DFT results

LAK on r²SCAN geometries predicts that a Ga atom (bonded to 4 O; 2.86 Å from the defect) at interstitial H (charge -1; as a hydroxyl; nearest metals Ga at 2.3 Å, Zn at 2.5 Å, Zn at 2.8 Å, Ga at 2.9 Å and In at 2.9 Å) in amorphous In-Ga-Zn oxide (In:Ga:Zn = 2:3:1) (remark: such values missed their lab check; a learned potential made the glass; it may ionize in a larger cell; metals trap two of the electrons, and in HSE06 such forms are almost never as stable as charge +1) has a ⁷¹Ga quadrupole coupling constant (C_Q) of -13.7 MHz. DFT (r2SCAN) predicts that a Ga atom (bonded to 5 O at 1.85 to 2.28 Å) in amorphous In-Ga oxide (In:Ga = 1:1) (defect-free, quenched sample 6) (remark: such values missed their lab check; a learned potential made the glass) has a ⁷¹Ga quadrupole coupling constant (C_Q) of 12.2 MHz and a quadrupolar asymmetry of 0.85. HSE06 on r²SCAN geometries gives a Ga atom (bonded to 4 O at 1.82 to 1.85 Å) (the higher in coupling of 2 such) in amorphous oxide with a metal composition of In:Ga:Zn = 1:2:1 (quenched sample no. 6, free of defects) (remark: such values missed their lab check; a learned potential made the glass) a ⁷¹Ga quadrupole coupling constant (C_Q) of 19.1 MHz. LAK on r²SCAN geometries gives a Ga atom (neighbours O at 1.82, 1.84 and 1.85 Å; H at 1.62 Å; nearest metal Ga at 3.11 Å; 1.62 Å from the defect) at an O vacancy holding one H (charge -1; as H on metal; the missing O was bonded to 3 Ga; nearest metals Ga at 1.8 Å, Ga at 1.8 Å, Ga at 2.5 Å, Ga at 3.4 Å and Ga at 3.7 Å) in amorphous Ga-Zn oxide (Ga:Zn = 5:1) (remark: such values missed their lab check; a learned potential made the glass; metals trap two of the electrons) a ⁷¹Ga quadrupole coupling constant (C_Q) of -12.2 MHz and a quadrupolar asymmetry of 0.39.